Simulation summary

the Σ3 [1-10] asymmetric tilt grain boundary joining the (55-1) and (117) planes in rocksalt MgO was studied in DFT-PBEsol (remark: from thin grains and few k-points, so it can be tenths of an eV off; the two grains' band edges are offset, which narrows the gap), where its highest occupied eigenvalue relative to the bulk VBM equals 0.29 eV and its lowest unoccupied level measured from the bulk CBM equals -1.02 eV.